DFT results

harmonic transition-state theory on optB88-vdW//rev-vdW-DF2 run on reaction Rh(C2H4)2(acac)* → Rh(C2H4)(acac)* + C2H4* on Rh(111) precovered with 11.4 Al per nm², 1.57 nm² cell, acac: acetylacetonate (remark: the same calculation in rev-vdW-DF2 missed its lab check on clean surfaces' barriers; the surface itself rearranges; it may split as it lands; the layer has a lower arrangement that the search missed; the barrier may be far too high, as the path may not begin at the reactant's lowest pose; the search may have missed a lower arrangement of the layer; may be too fast, as any rise to the separated fragments isn't counted) finished: log10 of the forward rate coefficient in s⁻¹ at 200 °C = 1.7, log10 of the forward rate coefficient in s⁻¹ at 300 °C = 3.9, log10 of the forward rate coefficient in s⁻¹ at 400 °C = 5.4
r²SCAN run on amorphous phase of In-Ga-Zn-O with 3:1:1 cation stoichiometry, In atom (with a share of the trapped electrons; neighbours O at 2.17, 2.18, 2.30 and 2.35 Å; nearest metal In at 2.87 Å; 4.0 Å from the defect) at interstitial H (charge -1; as a hydroxyl; nearest metals Ga at 2.4 Å, Ga at 2.4 Å, In at 3.0 Å, In at 3.0 Å and Zn at 3.3 Å) (remark: a learned potential made the glass; metals trap two of the electrons, and in HSE06 such forms are almost never as stable as charge +1; includes a lasting rearrangement of the glass) finished: increase in s-electron count within the atomic sphere relative to the same atom without the defect = 0.16
HSE06+rVV10 on r²SCAN+rVV10 geometries run on one Hf atom on free-standing monolayer GaSe with one Se vacancy in the upper face (remark: the same calculation in r2SCAN+rVV10 missed its lab check; a lower state that displaces an atom of the sheet isn't counted) finished: adsorption energy at the most stable site, relative to the isolated atom (positive = bound) = 5.02 eV, energy change from an adatom on the pristine sheet to the most stable site = -4.06 eV
HSE06-D3(BJ)//r²SCAN+rVV10 run on hydroxylated α-Al2O3(0001), with 15.3 bridging OH per nm², reaction O-AlMeCl* + O3 → O-AlCl(CH2-OOOH)* (oxidant's insertion; following O-H* + AlMe2Cl → O-AlMeCl* + CH4; the grafted Al is bonded to one O and two OH of the surface), 1.37 nm² cell (remark: not checked against measurements) finished: pre-reaction adsorption energy, negative when bound = -0.11 eV, reaction energy from separated reactants to product = -2.32 eV
r²SCAN+rVV10//rev-vdW-DF2 run on the reaction (CH3)2NNH2* → CH3N(CH2)NH2* + H* on Ru(0001) precovered with 2.5 acac per nm², 1.59 nm² cell, acac: acetylacetonate (remark: the same calculation in rev-vdW-DF2 missed its lab check on clean surfaces' barriers) finished: activation energy from the adsorbed reactant = 0.35 eV
r²SCAN run on C on Si's site near the interface of SiO2 on Si(001) (model 3), 3.6 Å into the Si from interface 1 (remark: one site in one model; shallow levels aren't counted) finished: equilibrium charge state for any Fermi level position in the Si gap = 0.00 e
r²SCAN run on O-vacancy defect near the interface of an amorphous HfO2 film on amorphous InGaZnO4, 5.6 Å into the amorphous HfO2 from interface 2, total charge +2, reaction: H in the O vacancy + H on a nearby anion → the vacancy + H2 (remark: one path at one site in one model; the H2 is bound to the site; only one step of a longer route, starting from an intermediate; not checked against measurements) finished: forward activation energy = 0.15 eV
RPBE at r²SCAN's lattice run on zinc-blende InP in F-43m, C on P's site next to a vacancy of P, charge 0, C1 symmetry finished: ⟨d(C–In)⟩ (defect C, 3 neighbors, 64-site cell, 1 k-point) = 2.218 Å
PBEsol on HSE06 geometries run on pseudomorphic Al0.25Ga0.75N/GaN(0001), interstitial H (charge +1; 2.8 Å into the GaN from the interface at the N face (000-1) of GaN; nearest its centre are H at 0.0 Å, N at 1.0 Å and Ga at 2.0 Å) in a stack (remark: atoms' shifts narrowly missed their lab check; one small model of the interface; the alloy is an ordered stand-in) finished: change in N 1s binding energy on introducing the defect (initial-state model, 4-atom average at 3.3 Å from the defect centre) = 0.32 eV, change in Ga 2p binding energy on introducing the defect (initial-state model, 2-atom average at 3.4 Å from the defect centre) = 0.33 eV
r²SCAN run on melt-quenched amorphous InGaZnO4 (quench rate 270 K/ps), hydroxyl's H at interstitial H (charge +1) (remark: such values missed their lab check, which had only other elements; a learned potential made the glass; some sites include a lasting rearrangement of the glass) finished: site-averaged ²H NMR quadrupolar coupling magnitude C_Q (6 sites whose oxygen is bonded to 1 indium and 2 zinc neighbours) = 0.248 MHz
DD-r²SCAN run on MgO in Fm-3m, Hf on Mg's site, net spin 1 μB at charge +1 and 2 μB at charge 0 (remark: such barriers missed their lab check, and real ones can be far lower) finished: classical activation energy for electron capture at charge +1, from the CC diagram = 0.01 eV, non-radiative electron-capture barrier by Marcus theory, starting from charge state +1 = 0.01 eV
optB86b-vdW run on a bilayer of PtSSe (S-Pt-Se from the bottom) on HfS2 midway between AbC AcB and AbC BaC stacking, sites lettered from the bottom, anions in capitals, strained to a common lattice (remark: not checked against measurements; sensitive to the choice of valence shells) finished: total energy relative to the AbC AcB stacking = 19.17 meV per unit cell, vertical separation between the closest atomic planes of neighboring layers = 3.049 Å